compound; symmetry; system; functional; remark; result; measured
Sr2CoWO6; P21/c, monoclinic; Mo at the W position (MoW), 1-in-4 replacement; WC; -; "net magnetic moment of the simulation cell (spin only) 12 Bohr magnetons; largest local spin magnetic moment μ_spin 2.558 Bohr magnetons"; -
SnZnSSe; P3m1, trigonal; 2D slab, layer count 1; r2SCAN+rVV10; -; directional harmonic mean hole mass ⟨1/m_h*⟩⁻¹ 2.000 mₑ; -
Sr2NiAuN; P4/mmm, tetragonal; neutral H in an interstitial position (H_i), pure-element reservoirs, 30-atom supercell; PET-OMat-S (machine-learned potential); -; defect formation energy 0.05 eV; -
Ti2Nb2CN3; P4/mmm, tetragonal; (110) surface plane, thickness t = 10.8 Å; DFT (LDA); -; WF 3.43 eV; -
wolframite-type FeMoO4; -; (110) surface plane, thickness t = 7.1 Å; DFT (r2SCAN); doubtful; theoretical band gap 0.00 eV; -
Ba2PbSrO4; Cmmm, orthorhombic; -; MACE-MPA-0 (machine-learned potential); -; E_form -2.27 eV per atom; -
TaMo2N3; P-31m, trigonal; (10-10) surface plane, thickness t = 12.9 Å; DFT-PBEsol; -; theoretical band gap 0.00 eV; -
Ba2SrAu6; P6/mmm, hexagonal; -; r2SCAN+SOC; -; electronic DOS in a window of about ±0.2 eV centered on the Fermi energy 0.328 states/eV per atom; -
ordered Ba0.5Ca0.5Ni2Ge; P-6m2, hexagonal; (11-20) surface plane, thickness t = 10.2 Å; hybrid DFT (HSE06); doubtful: it includes the strain energy of another functional's geometry; γ_surf 1.12 J m-2; -
Li2Cu2In8AsP3S8; Pm, monoclinic; -; DFT-PBEsol; -; energy relative to the composition-weighted average of LiCuIn4As2S4 and LiCuIn4P2S4 in their Pmn21 forms 1.119 meV atom⁻¹; -
Ag4Al3; Immm, orthorhombic; neutral missing Ag atom (VAg) (next to 6 Ag and 6 Al), cell size N_atoms = 35; r2SCAN+D4; -; electronic DOS in a window of about ±0.4 eV centered on the Fermi energy 0.273 states/eV per atom; -
hexagonal La2O3; P-3m1, trigonal; vanadium at the La position, 1-in-18 replacement; optPBE-vdW; -; "net magnetic moment of the simulation cell (spin only) 1.998 Bohr magnetons; largest local spin magnetic moment μ_spin 1.740 Bohr magnetons"; -
La2AuGe; P21/m, monoclinic; neutral Au antisite on the Ge site (AuGe), pure-element reservoirs, 32-atom supercell; PET-OMat-S (machine-learned potential); -; defect formation energy 0.12 eV; -
Sc3CoCu2; P4/mmm; (110) surface, 8.9 Å film; PET-OMat-S (machine-learned potential); -; γ_surf 1.19 J m-2; -
Cu2CdGeS2Te2; C2, monoclinic; Zn at the Cd position (ZnCd), 1-in-4 replacement; DFT (r2SCAN); -; "a-axis lattice constant 12.52 angstrom; b-axis lattice constant 5.787 angstrom; lattice parameter c 5.791 angstrom; average distance from the impurity site to the 4 nearest atoms 2.550 angstrom; per-atom volume change ΔV/V_0 -1.425 %"; -
Ni3Sn4; R-3m; -; hybrid DFT (HSE06); -; theoretical band gap 0.00 eV; Ni3Sn4 (C2/m): band gap 0 eV (metallic, no gap)
Y3PdIn2Al3; P-62m, hexagonal; (10-10) surface plane, thickness t = 6.2 Å; HISS; -; theoretical band gap 0.00 eV; -
Hf2B3; Cmcm, orthorhombic; -; DFT (r2SCAN); -; "a-axis lattice constant 3.481 angstrom; b-axis lattice constant 20.10 angstrom; lattice parameter c 3.167 angstrom"; -
Tl5BiSe4; C2/m, monoclinic; (110) surface plane, thickness t = 8.3 Å; hybrid DFT (HSE06); -; "⟨d_NN⟩ 2.880 angstrom; film thickness (nucleus to nucleus) 8.628 angstrom; min. internuclear distance 2.685 angstrom"; -
SrSnF6; R-3, rhombohedral; In at the Sn position (InSn), 1-in-4 replacement; DFT (r2SCAN); -; "net magnetic moment of the simulation cell (spin only) 1 Bohr magnetons; largest local spin magnetic moment μ_spin 0.156 Bohr magnetons"; -
WRh3; P63/mmc, hexagonal; (10-11) surface plane, thickness t = 12.7 Å; hybrid DFT (HSE06); -; electronic DOS in a window of about ±0.2 eV centered on the Fermi energy 0.676 states/eV per atom; -
Ag2Cu3F8; C2/m, monoclinic; (110) surface plane, thickness t = 15.3 Å; optPBE-vdW; doubtful: the cells may differ in a second way, such as a distortion that only some of them made, so their differences needn't come from the stated change; ionization potential 6.55 eV; -
RbLuPo2; R-3m, rhombohedral; -; hybrid DFT (HSE06); -; "elastic tensor component C44 16.79 GPa; ν_VRH 0.246; v_L (polycrystal) 2.572 km s⁻¹; shear sound speed (polycrystalline) 1.494 km s⁻¹; Debye temperature derived from elastic moduli 145.3 K"; -
YScPd; P31m; In substituting for Sc, 1 in 9; hybrid DFT (HSE06); -; ΔE_sub -0.90 eV; -